Computed values

1. Co1 Pt3 in Pm-3m: SCAN+rVV10 (remark: doubtful: it includes the strain energy of another functional's geometry) energy of formation -0.1 eV per atom
2. Pd5 Pt4 Zn4 in I4/m: PET-OMat-S (machine-learned potential) energy of formation -0.4 eV per atom
3. F9 Pd2 Pt1 in P321: PET-MAD-S 1.6 (machine-learned potential) energy of formation -1.4 eV per atom
4. Ni2 Sn1 Te2 in P6_3/mmc, 2D sheet, 1-layer-thick film: r²SCAN+D3(BJ) energy of formation -0.2 eV per atom
5. Be1 Cs4 P2 in R-3m: r2SCAN energy of formation -0.5 eV per atom
6. Mo1 Nb1 O4 in I-4m2: r2SCAN energy of formation -2.3 eV per atom
7. O1 Ti6 in Cmmm: r2SCAN energy of formation -0.9 eV per atom
8. Ba1 Ga2 Ir1 Pt1 in P4/nmm: LDA (remark: doubtful: it includes the strain energy of another functional's geometry) energy of formation -0.7 eV per atom
9. Cu4 Pb1 S8 Sn1 Zn2 in Pm: WC energy of formation -0.5 eV per atom
10. Mo3 N4 Ti1 in P3m1: AM05 (remark: doubtful: it includes the strain energy of another functional's geometry) energy of formation -0.8 eV per atom
11. Ag3 Cu1 in P-6m2: LDA (remark: doubtful: it includes the strain energy of another functional's geometry) energy of formation 0.1 eV per atom
12. Cu4 Ni1 Rh3 in Cmmm: SevenNet-l3i5 (machine-learned potential) energy of formation 0.1 eV per atom
13. Au1 La1 S1 Te1 in R-3m, 2D sheet, 1-layer-thick film: optB86b-vdW (remark: doubtful: it includes the strain energy of another functional's geometry) energy of formation -1.2 eV per atom
14. Sc3WHf3N8 in R-3m: r2SCAN energy of formation -1.8 eV per atom
15. SrCaIrAuIn4 in P1: HSE06 energy of formation -0.5 eV per atom
16. Pt8 Ta1 in I4/mmm: PBEsol energy of formation -0.4 eV per atom
17. Bi2 Ge1 Rh3 in Cmc2_1: HSE06 (remark: doubtful: it includes the strain energy of another functional's geometry) energy of formation -0.5 eV per atom
18. Cs4CrSe4 in I-42m: PBEsol energy of formation -0.9 eV per atom
19. Ti5In in P-62m: HSE06 (remark: doubtful: it includes the strain energy of another functional's geometry) energy of formation -0.1 eV per atom
20. Ag5 Pt1 in P4/mmm: MACE-MPA-0 (machine-learned potential) energy of formation 0.0 eV per atom
21. ordered PbSe0.8Te0.2 in I4/mmm: HSE06 energy of formation -0.6 eV per atom
22. ordered Cd0.25Hg0.5Zn0.25S in I-42m: SevenNet-0 (machine-learned potential) energy of formation -0.4 eV per atom
23. Au3Sn2Bi in P21/m: HSE06 (remark: doubtful: it includes the strain energy of another functional's geometry) energy of formation 0.0 eV per atom
24. Cu2GeO3 in Cc: vdW-DF2 (remark: doubtful: it includes the strain energy of another functional's geometry) energy of formation -1.0 eV per atom